DFT-LDA predicts that orthorhombic ordered Si0.375Ge0.625 [#25] (remark: doubtful: it includes the strain energy of another functional's geometry) has an energy of formation of 0.01 eV/atom. DFT (r2SCAN) gives tetragonal Ba3VSe5 [#140] a volume of 30.7 Å³/atom. OFR2 predicts that rhombohedral ordered Sn0.6Ge0.1Si0.3 [#160] (remark: doubtful: it includes the strain energy of another functional's geometry) has an energy of formation of 0.15 eV/atom. DD-RSH-CAM predicts that monoclinic Cs2RbKCl4 [#10] has a computed band gap of 8.70 eV. PET-MAD-S 1.6 (machine-learned potential) gives BaSrSTe [R3m] a shear modulus (Hill average) of 24.11 GPa, a Young's modulus (Hill average) of 60.15 GPa, an elastic constant C11 of 68.67 GPa, an elastic constant C12 of 22.47 GPa, an elastic constant C13 of 27.53 GPa and an elastic constant C33 of 65.09 GPa. DFT (r2SCAN) predicts that MgBi2O6 [P42/mnm] (+1% biaxial strain in the (001) plane, other dimensions held) has a mean distance to the nearest neighbour of 2.101 Å, a shortest distance from O to its first shell of neighbours of 2.097 Å and a longest distance from O to its first shell of neighbours of 2.125 Å. optB88-vdW gives tetragonal Hf2ZnGa [#123] a density of states within about 0.2 eV of the Fermi level of 0.721 states/eV per atom and a mean Fermi velocity of 3.770 10⁵ m/s. GW (G0W0 from r2SCAN) predicts that CaTi2O4-type MgAl2O4 has a computed band gap of 8.31 eV. DFT (PBEsol) gives cadmoselite (CdSe) (+0.8% biaxial strain in the (11-20) plane) an energy relative to the unstrained cell of 0.593 meV/atom and a mean in-plane stress, positive in tension of 0.566 GPa. DFT (r2SCAN) gives monoclinic Ca3WO6 [#14] (+1.5% shear strain between [100] and [010]) a computed smallest direct gap of 3.861 eV. DFT (PBEsol) predicts that orthorhombic BaIn2 [#74] (remark: without LO-TO splitting) has a top optical phonon of 141 cm-1. DFT (PBEsol) predicts that CsRb3Sr2Ca2As4 [Fmm2] has a volume of 36.6 Å³/atom. DFT (PBEsol) gives Nb2TaMo [Cmm2] a phonon-limited resistivity at 300 K of 11.7 μΩ cm. DFT (PBEsol) gives Ru4NiRh3P4 [P-43m] a volume of 13.5 Å³/atom. DFT (r2SCAN) gives VTaNbIr [F-43m] a lowest optical phonon at the zone centre (negative if imaginary) of 152.1 cm⁻¹. BEEF-vdW gives orthorhombic Hg4Se2STe [#38] an energy of formation of -0.05 eV/atom.